Simulation summary

1. the aqueous equilibrium [TaO(C2H4NO2)(OH)2(H2O)] ⇌ [TaO(C2H4NO2)(OH)3]⁻ + H⁺, ligand, in any protonation state: glycinate: PBE0-D3(BJ)/SMD//B3LYP-D4 with no outer waters and a literature proton hydration energy (remark: the same calculation in ωB97M-V/SMD missed its lab check; the method's mean absolute error on like measurements is 4.1 log units) pK_a at 25 °C 7.2
2. aqueous-phase deprotonation [Hf(OH)(H2O)7]³⁺ → [Hf(OH)2(H2O)6]²⁺ + H⁺: ωB97M-V/SMD//B3LYP-D4 with 12 explicit outer waters plus a DLPNO-CCSD(T) correction found without them (remark: the same calculation in ωB97M-V/SMD missed its lab check; the method's mean absolute error on like measurements is 1.9 log units) pK_a at 25 °C 2.2
3. loss of H⁺ from [RuF(OH)(H2O)4]²⁺ to form [RuF(OH)2(H2O)3]⁺ in aqueous solution: LC-ωPBE-D3(BJ)/SMD//B3LYP-D4 with no outer waters and a literature proton hydration energy (remark: the same calculation in ωB97M-V/SMD missed its lab check; the method's mean absolute error on like measurements is 4.1 log units) pK_a at 25 °C -6.5
4. reaction [MoOF(OH)3]⁻ + H2O ⇌ [MoOF(OH)4]²⁻ + H⁺ in aqueous solution: r2SCAN-D4/SMD//B3LYP-D4 with no outer waters and a literature proton hydration energy (remark: the same calculation in ωB97M-V/SMD missed its lab check; the method's mean absolute error on like measurements is 4.0 log units) pK_a at 25 °C 18.9